Calculated properties

crystal; space group; theory; largest site-resolved magnetic moment [μ_B]; J_s [T]; absolute spin polarisation at the Fermi level [%]; min(E_non-FM) − E_FM [meV per magnetic atom]
UHgP; P63/mmc; DFT (PBE); 2.44; 0.52; 67; 7